Calculated properties

DFT (r2SCAN) predicts that B0.7N0.3:H glass (30 at.% H, 2.651 g/cc) (remark: a learned potential made the glass) has a static dielectric constant of 10.1.
r2SCAN with HSE06's shift gives hafnium aluminum zirconium oxide glass (Hf0.7Al0.22Zr0.08O1.89) (remark: a learned potential made the glass) a theoretical Tauc gap of 5.50 eV and a refractive index at 633 nm of 2.034.